First-principles data

Measurements on GaLiO2 (Pna21) find a band gap of 5.2 eV. HSE06 predicts that α-GaLiO₂ has a computed band gap of 5.95 eV.
HSE06 gives CdGeTe₄Tl₂ (space group I4̄2m) a computed band gap of 0.71 eV.
DD-r2SCANH with spin-orbit coupling predicts that wulfenite (PbMoO4) (space group I41/a) has a computed band gap of 4.22 eV.
r²SCAN predicts that AcH2 (space group Fm-3m) has a computed band gap of 0.00 eV.
r²SCAN predicts that Zr2TlC (space group P63/mmc) has a computed band gap of 0.00 eV.
DD-r2SCANH with spin-orbit coupling predicts that Cu₂RbTaTe₄ (space group Ama2) has a computed band gap of 1.99 eV.
HSE06 predicts that BeHg₃Te₄ (space group P4̄3m) has a computed band gap of 0.92 eV.
PBEsol gives H₂SbSr₂ (space group I4/mmm) a computed band gap of 0.00 eV.